Calculated properties

With r2SCAN meta-GGA, we obtain for an O atom (bonded to 2 In and 2 Zn; to 2 In and 1 Zn without the defect; 2.42 Å from the defect) at interstitial H (charge -1; as a hydroxyl; nearest metals Zn at 2.4 Å, Zn at 2.4 Å, In at 2.5 Å, Ga at 2.6 Å and In at 2.6 Å) in amorphous InGaZnO4 quenched at 270 K/ps (remark: such values missed their lab check; a learned potential made the glass; metals trap two of the electrons, and in HSE06 such forms are almost never as stable as charge +1) a quadrupole coupling C_Q of ¹⁷O of 2.45 MHz and a field-gradient asymmetry η of 0.88.